According to DFT-r2SCAN, Al$_{2}$GaC (space group P$\bar{3}$m1, trigonal) has a degree of current spin polarization (negative when minority-spin dominated) of 0.00 %, a minimum plasma frequency over all directions of 2.61 eV, a highest Drude plasma frequency along any direction of 6.07 eV, a resistivity–MFP product of 23.0 10⁻¹⁶ Ω m², a resistivity–mean free path product along the most favorable axis of 17.8 10⁻¹⁶ Ω m² and a ρλ along the worst axis of 55.1 10⁻¹⁶ Ω m².

At the DFT-r2SCAN level, monoclinic Ni$_{3}$Se$_{4}$(001) surface shows a γ$_{surf}$ of 0.33 J/m^2.

According to DFT-HSE06, MoSnO$_{4}$ (space group P2$_{1}$3, cubic) has a computed E$_{g}$ (direct) of 3.96 eV.

At the DFT-r2SCAN level, K$_{6}$O(103) surface (space group I4/mmm, tetragonal) shows a γ$_{surf}$ of 0.13 J/m^2.

At the DFT-r2SCAN level, Li3O (space group R-3c) shows a formation energy from the elements of -1.27 eV atom⁻¹.

At the HSEsol level, NbCrO$_{4}$ (space group P$\bar{1}$, triclinic) shows a high-frequency relative permittivity of 5.49, a lowest Γ-point optical vibrational wavenumber of 96 cm-1, a maximum zone-center phonon frequency with LO-TO splitting of 867 cm-1, a static birefringence Δn(0) of 2.50 and a lowest polar transverse optical phonon frequency ω$_{TO}$ of 96 cm-1.

At the DFT-r2SCAN level, MnReB$_{4}$ (space group Pmmn, orthorhombic) shows a volume per atom of 8.5 A^3/atom.

According to DFT-r2SCAN, BAsO3 (space group R3c) (remark: without LO-TO splitting) has a highest optical phonon frequency at Γ of 1224 cm-1.